Computed values

GaSr₃Zn₃ (P1̄), (1 1 0) surface, slab thickness = 8.4 Å
functional: HSE
remark: doubtful: it includes the strain energy of another functional's geometry
surface energy: 0.7 J/m^2

Nb2W2Mo (Fmm2), (010) surface, 4.5 Å film
functional: DFT-LDA
remark: doubtful: it includes the strain energy of another functional's geometry
surface energy: 3.2 J/m^2